Simulation summary

With r²SCAN, we obtain for BaCe2MnS5 [I4/mcm] a number of 5p electrons per barium atom in filled states of 6.0, a DOS-weighted average of E − E_VBM over occupied Ba 5p states of -13.53 eV, a number of 5d electrons per cerium atom in filled states of 1.8, a number of 4f electrons per cerium atom in filled states of 1.2, a DOS-weighted average of E − E_VBM over occupied Ce 4f states of -0.36 eV and a number of 3d electrons per manganese atom in filled states of 5.3.

With r²SCAN, we obtain for TaIrSi [Pnma] an elastic modulus c11 of 430 GPa, an elastic modulus c12 of 212 GPa, an elastic modulus c13 of 175 GPa, an elastic modulus c22 of 403 GPa, an elastic modulus c23 of 203 GPa and an elastic modulus c33 of 499 GPa.

Calculations on CaNiCoF₆ [P4₂nm, No. 102] with r2SCAN+U yield a shortest Ni–F distance of 2.02 Å, a shortest Co–F distance of 2.04 Å and a shortest Ca–F distance of 2.20 Å.

With r²SCAN, we obtain for Sc2Au2In [P4/mbm] a shortest Sc–Au distance of 2.80 Å and a shortest Au–In distance of 3.00 Å.